DFT results

Formula, Symmetry, System, Method, Remark, Result
AlB2-type manganese diboride, "P6/mmm, No. 191", "Al dopant on a Mn site, 1/8 substitution", PBEsol+DMFT, not the ground state, largest lasting moment of a d shell in the paramagnet 2.446 μB; largest instantaneous moment of a d shell 2.928 μB
tetragonal HfNiAl5, "P4/mmm, No. 123", -, PBEsol+DMFT, -, largest lasting moment of a d shell in the paramagnet 0.014 μB; largest instantaneous moment of a d shell 0.935 μB; mass enhancement of the quasiparticles 1.022
orthorhombic Ni3PdAu2Zn2, "Fmmm, No. 69", -, PBEsol+DMFT, -, largest lasting moment of a d shell in the paramagnet 0.379 μB; largest instantaneous moment of a d shell 0.988 μB; mass enhancement of the quasiparticles 2.211
FeCo3Ge, Cmcm, -, PBEsol+DMFT, -, largest lasting moment of a d shell in the paramagnet 2.520 μB; largest instantaneous moment of a d shell 2.734 μB